Crystal & Space group & System & Method & Remark & Result \\
\hline
HfSSe & P2$_1$/m, no. 11 & $\mathrm{Te_{S}}$ defect, 1 out of 8 & revPBE & doubtful: it includes the strain energy of another functional's geometry & substitution energy 1.0 eV \\
ordered ReSi$_{0.5}$Ge$_{0.5}$ & P2$_1$, no. 4 & (100) facet, 9.6 Å thick layer & r²SCAN & - & density of states within about 0.2 eV of the Fermi level 0.612 states/eV per atom \\
R-niobia & C2/m, no. 12 & (100) facet, 12.9 Å thick layer & GGA-PBEsol & - & mean distance to the nearest neighbour 1.865 Å; distance between the film's outermost nuclei 10.97 Å; shortest distance between two atoms 1.791 Å \\
NbVO$_5$ & Cc, no. 9 & $\mathrm{Cl_{O}}$ defect (site 5 of 5), 1 out of 20 & GGA-PBE & - & computed widest gap near the Fermi level 1.437 eV; computed gap between filled and empty levels 0.484 eV \\
dimolybdenum nitride & R$\bar{3}$m, no. 166 & (11$\bar{2}$0) facet, 5.8 Å thick layer & GGA-PBE & - & density of states within about 0.2 eV of the Fermi level 0.741 states/eV per atom \\
germanium monoarsenide & - & 2D form & MACE-MPA-0+D3(BJ) (machine-learned potential) & - & formation energy 0.1 eV/atom \\
Ti$_8$C$_5$ & R$\bar{3}$m, no. 166 & neutral $\mathrm{O_{i}}$ defect, 26 atoms/cell & GGA-PBEsol & - & density of states within about 0.4 eV of the Fermi level 0.447 states/eV per atom \\
Ca2Si & Fm-3m & - & GGA-PBE & - & longitudinal speed of sound in a polycrystal 5.990 km/s; transverse speed of sound in a polycrystal 3.560 km/s; elastic Debye temperature 374.8 K \\
rubidium fluoride & - & thin (001)-oriented layer, thickness ≈ 11 Å, K substituted for the outermost Rb & r²SCAN & - & electron affinity 0.4 eV \\
hexagonal trilithium phosphide & P6$_3$/mmc, no. 194 & $\mathrm{Zn_{Li}}$ defect (9-fold site), doped at 1 in 54, biaxially strained by +2% in the (0001) plane & WC & doubtful & net spin moment of the cell 0.000 μB; largest spin moment on one atom 0.000 μB \\
chromium(IV) oxide & - & thin (001)-oriented layer, thickness ≈ 7 Å, Se substituted for the outermost O & GGA-PBEsol & - & work function 4.7 eV \\
Co$_2$NiSi$_6$ & Immm, no. 71 & (001) facet, 22.5 Å thick layer & LDA & - & density of states within about 0.2 eV of the Fermi level 0.309 states/eV per atom \\